Calculations on a (001)-oriented surface of monoclinic Ge1 Si1 Sn1 [C2/m] (16.0 Å film, hydrogen-capped) with HSE06 hybrid DFT yield an IP of 4.92 eV.
Calculations on a thin film exposing the (110) face of HgSe (mercury(II) selenide) (about 9 Å thick, with S for the outermost Se) with DFT (PBEsol) yield an IP of 5.52 eV.
Measurements on SiO2 (amorphous) find an ionisation energy of 9.4 eV. Calculations on the (100) surface of stishovite (SiO2) [P42/mnm] (8.5 Å film) with DFT (PBE) yield an IP of 8.64 eV.
With HSE06 hybrid DFT, we obtain for a (010)-oriented surface of orthorhombic Ge1 Sc2 Se1 Te3 [Imm2] (8.7 Å film) an IP of 4.80 eV.